Calculations on a single Mg adatom at an A step (with a square microfacet) of Ru(0001) with transition-state theory on PBEsol (remark: the same calculation in r2SCAN+rVV10 missed its lab check on barriers) yield a per-path rate constant for interlayer hopping down the step at 25 °C of 3.5e+07 s⁻¹, a per-path rate constant for interlayer hopping down the step at 100 °C of 3.2e+08 s⁻¹, a per-path rate constant for interlayer hopping down the step at 250 °C of 3.9e+09 s⁻¹ and a per-path rate constant for interlayer hopping down the step at 400 °C of 1.6e+10 s⁻¹. With DD-PBE0 on HSE06 geometries, we obtain for a missing Ga atom adjacent to B at the Ga position in GaAs (charge -1, spin 1, about Cs symmetry, nucleus: As with 3 Ga at 2.44 to 2.46 Å, 3.78 Å from the atom with the most spin, mean of 2 alike) a N↑ − N↓ in the atom's Voronoi cell of 0.312 electrons.